First-principles data

compound; symmetry; system; functional; result; observed
Ca3La2Ge3; P63/mcm; -; PBE; "density 4.25 g/cm^3; energy relative to the most stable decomposition products 34 meV/atom; E_coh per atom 3.85 eV atom⁻¹; total DOS at the Fermi energy 0.18 per eV per atom"; -
AuScS2; #166; temperature: 300; Boltzmann equation in PET-MAD, on a structure that the potential relaxed and DFT didn't; "MLIP-BTE fraction of phonon thermal conductivity arising from intermode tunneling at 300 K 1 %; 4-phonon scattering normalised by total scattering for heat-transporting modes at 300 K (phonon Boltzmann equation, MLFF) 12 %; MFP below which phonons contribute 50% of κ_lat at 300 K (ML potential, BTE) 36.9 nm"; -
MoNi2B; #62; -; r2SCAN; computed electronic band gap 0.00 eV; -
thallium pyrovanadate; #164; -; r2SCAN+rVV10, averaged at 300 K; average hole effective mass 0.67 m_0; -
LaAu2; #139; -; r2SCAN+rVV10; cell volume per atom 23.4 Å³ per atom; -
NaCl-type thorium nitride; -; -; r2SCAN; r2SCAN electron-phonon resistivity at 300 K in the lowest-resistivity direction 21.23 μΩ·cm; -
rock-salt RbF; Fm-3m; -; r2SCAN; "Brillouin figure (n⁷p²/ρv)_max 49.8 10⁻⁹ m² s/kg; orientation-averaged dn/dp 9.55 10⁻³ per GPa; maximum stress-optic coefficient 3.72 per TPa; maximum acousto-optic figure of merit M2 for longitudinal waves 2.94 10⁻¹⁵ s³/kg"; -
YInAl2; #123; -; PBEsol; resistivity ρ at 300 K 10.3 μΩ·cm; -
KNaTeO3; R3c; -; DD-RSH-CAM with spin-orbit coupling; computed electronic band gap 6.74 eV; -
BaHgS2; #166; -; r2SCAN+rVV10; net spin moment 0.00 μB/atom; -
CsSrBi; #129; element: Cs; r2SCAN+rVV10, harmonic; "r2SCAN+vdW frequency of the lowest optical mode at Γ (imaginary modes shown as negative) 33 cm⁻¹; frequency of the top phonon branch at Γ at the r2SCAN level, ignoring LO-TO splitting 131 cm⁻¹; softest cell-doubling zone-boundary phonon in r2SCAN (imaginary frequencies given as negative) 12 cm⁻¹; frequency of the leading phonon instability in r²SCAN (negative, 0 if no mode is unstable) 0 cm⁻¹; maximum phonon frequency (r2SCAN) 147 cm⁻¹; average phonon frequency (r2SCAN) 68 cm⁻¹"; -
lead tetrafluorostannate; #13; -; r2SCAN+rVV10; "density 6.92 g/cm^3; energy relative to the most stable decomposition products -14 meV/atom; E_coh per atom 4.23 eV atom⁻¹"; PbSnF4 (tetragonal, P4/nmm): density = 6.57 g/cm³ (X-ray density)